Calculated properties

At the B3LYP level, Li₂CdGeS₄ (Pmn2₁) shows an enthalpy of formation of -1.03 eV per atom.

In the lab, Mn3Al2Si3O12 (Ia-3d) shows a formation enthalpy of -5693.6 kJ/mol (spessartine, 298 K). At the BEEF-vdW level, Mn3Al2Si3O12 (Ia-3d) shows an enthalpy of formation of -2.48 eV per atom.